Calculations on Mn substituting for Sc in ScCu3Ga2 (space group P63/mmc) (1 in 6) with PET-OMat-S (machine-learned potential) yield a substitution energy of 1.74 eV.